Q: What does r²SCAN give for Cu-site Zn (Zn_Cu) in a sheet of CuC4N2H4Cl2 (sublattice concentration 1/4) (remark: doubtful: two programs disagree under PBEsol)?
A: The net spin moment of the cell is 3 μB and the largest spin moment on one atom is 0.617 μB.

Task: estimate the r²SCAN result for I-site Se (Se_I) in I2Na4O [I4/mmm] (sublattice concentration 1/10).
Answer: net spin moment of the cell 1 μB and largest spin moment on one atom 0.215 μB

Task: estimate the r²SCAN+D3(BJ)-ATM result for Nb-site Ge (Ge_Nb) in monoclinic InNbO4 (sublattice concentration 1/4).
Answer: net spin moment of the cell 1 μB and largest spin moment on one atom 0.339 μB

Q: What does LMBJ give for Ta-site Zn (Zn_Ta) in KO3Ta [Pm-3m] (sublattice concentration 1/8)?
A: The net spin moment of the cell is 3 μB and the largest spin moment on one atom is 0.368 μB.

Task: estimate the r²SCAN+D3(BJ) result for Si substituting for N (site 1 of 8) in ScInN2 [R3m] (1 in 24) (remark: doubtful: the cell isn't fully relaxed).
Answer: net spin moment of the cell 0.833 μB and largest spin moment on one atom 0.244 μB

Q: What does revTPSS give for Mn substituting for Rh in KRhSe2 [R3m] (25% Mn)?
A: The net spin moment of the cell is 4 μB and the largest spin moment on one atom is 3.913 μB.

Q: What does r²SCAN+D3(BJ) give for Se substituting for Br (4-fold site) in Cs2Li3Br5 [C2/m] (1 in 15)?
A: The net spin moment of the cell is 1 μB and the largest spin moment on one atom is 0.330 μB.

Q: What does HSE06 give for Rh substituting for Fe in Sr3ZrFe2O9 [P-3m1] (1 in 6)?
A: The net spin moment of the cell is 19 μB and the largest spin moment on one atom is 3.912 μB.

Task: estimate the r²SCAN result for P substituting for O (next to 1 In and 2 Ta) in wolframite InTaO4 [P2/c] (6.25% P).
Answer: net spin moment of the cell 1 μB and largest spin moment on one atom 0.429 μB

Q: What does LDA give for Sn-site Nb (Nb_Sn) in thoreaulite (O6SnTa2) (sublattice concentration 1/4)?
A: The net spin moment of the cell is 2.998 μB and the largest spin moment on one atom is 1.811 μB.

Task: estimate the SCAN+rVV10 result for Al-site Hg (Hg_Al) in AlGa3N2P2 [Amm2] (sublattice concentration 1/4) (remark: doubtful).
Answer: net spin moment of the cell 0.154 μB and largest spin moment on one atom 0.021 μB

Task: estimate the r²SCAN+D3(BJ) result for Cl-site Se (Se_Cl) (site 1 of 2) in Cl5FRb2Re [I4mm] (sublattice concentration 1/20).
Answer: net spin moment of the cell 9 μB and largest spin moment on one atom 1.599 μB

Q: What does TASK give for Sb-site Hg (Hg_Sb) (3-fold site) in stibnite S3Sb2 (sublattice concentration 1/16) (remark: doubtful: the moment doesn't fit the electron count, so bands are partly filled on this k-mesh)?
A: The net spin moment of the cell is 0.827 μB and the largest spin moment on one atom is 0.097 μB.

Task: estimate the PBEsol+SOC result for Bi-site Pt (Pt_Bi) (site 2 of 2) in β-BiO4Ta (sublattice concentration 1/4) (remark: doubtful: the moment doesn't fit the electron count, so bands are partly filled on this k-mesh).
Answer: net spin moment of the cell 0.565 μB, largest spin moment on one atom 0.267 μB and largest orbital moment on one atom, in size 0.221 μB

Q: What does AM05 give for Sb substituting for Si in Sr3SiO5 [P4/ncc] (1 in 4)?
A: The net spin moment of the cell is 0.999 μB and the largest spin moment on one atom is 0.212 μB.

Task: estimate the MS2 result for O-site Br (Br_O) in B1 OSr (sublattice concentration 1/16) (remark: doubtful: the moment doesn't fit the electron count, so bands are partly filled on this k-mesh).
Answer: net spin moment of the cell 0.778 μB and largest spin moment on one atom 0.021 μB